Calculations on KTl2Br4 (potassium thallium bromide) (space group P2/m) with r2SCAN+rVV10 shifted to the HSE06 gap yield a refractive index at 589 nm (at 30° from c) of 2.12, a refractive index at 589 nm (at 47° from a) of 2.16 and a refractive index at 589 nm (along b) of 2.31.

Calculations on NaTiF5 (sodium titanium fluoride) (space group C2/c) with r2SCAN shifted to the HSE06 gap yield a refractive index at 589 nm (along c) of 1.43, a refractive index at 589 nm (along b) of 1.53 and a refractive index at 589 nm (perpendicular to the bc plane) of 1.55.

With r2SCAN+rVV10 shifted to the HSE06 gap, we obtain for Cs3K2AgSb2 (cesium potassium silver antimonide) (space group R-3m) a refractive index at 589 nm (across c) of 3.04 and a refractive index at 589 nm (along c) of 3.80.

Calculations on Na2AgMgBr5 (sodium silver magnesium bromide) (space group Cmc21) with r2SCAN+rVV10 shifted to the HSE06 gap yield a refractive index at 589 nm (along a) of 1.84, a refractive index at 589 nm (along b) of 1.87 and a refractive index at 589 nm (along c) of 1.87.

Calculations on Pb2TeI2 (space group P-3m1) with r2SCAN+rVV10 shifted to the HSE06 gap yield a refractive index at 589 nm (across c) of 3.70 and a refractive index at 589 nm (along c) of 3.53.

Calculations on MnGa2Br2Cl6 (space group C2/m) with r2SCAN+U+rVV10 shifted to the HSE06 gap yield a refractive index at 589 nm (along b) of 1.76, a refractive index at 589 nm (at 8° from c) of 1.80 and a refractive index at 589 nm (nearly perpendicular to the bc plane) of 1.86.

With r2SCAN+rVV10 shifted to the HSE06 gap, we obtain for C6H6BrN5 (space group P21) a refractive index at 589 nm (at 41° from a) of 1.67, a refractive index at 589 nm (at 41° from c) of 1.95 and a refractive index at 589 nm (along b) of 2.01.

Calculations on Pr2ThS5 (praseodymium thorium sulfide) (space group Pnma) with r2SCAN shifted to the HSE06 gap yield a refractive index at 589 nm (along a) of 2.84, a refractive index at 589 nm (along b) of 2.86 and a refractive index at 589 nm (along c) of 2.81.

With r2SCAN+rVV10 shifted to the HSE06 gap, we obtain for C8H14Cl4CuN4S2 (space group P-1) a refractive index at 589 nm (at 60° from b) of 1.71, a refractive index at 589 nm (at 22° from a) of 1.87 and a refractive index at 589 nm (at 34° from b) of 1.87.

Calculations on GaTaO4 (gallium tantalate) (space group Cmmm) with r2SCAN shifted to the HSE06 gap yield a refractive index at 589 nm (along a) of 2.18, a refractive index at 589 nm (along b) of 2.03 and a refractive index at 589 nm (along c) of 2.21.

Calculations on NaInTe (space group Cmcm) with r2SCAN+rVV10 shifted to the HSE06 gap yield a refractive index at 589 nm (along a) of 3.27, a refractive index at 589 nm (along b) of 3.31 and a refractive index at 589 nm (along c) of 1.50.

Calculations on SrVSeO6 (space group P-31c) with r2SCAN shifted to the HSE06 gap yield a refractive index at 589 nm (across c) of 2.16 and a refractive index at 589 nm (along c) of 1.90.